{"formula": "InxGa1−xSb (x = 0.375)/GaSb, pseudomorphic on GaSb(001)", "xc": "HSE06 + SOC", "conduction-band offset (GaSb minus In0.375Ga0.625Sb) [eV]": 0.132, "valence-band offset (In0.375Ga0.625Sb minus GaSb) [eV]": 0.128, "theoretical energy gap of In0.375Ga0.625Sb [eV]": 0.329, "theoretical energy gap of GaSb [eV]": 0.589}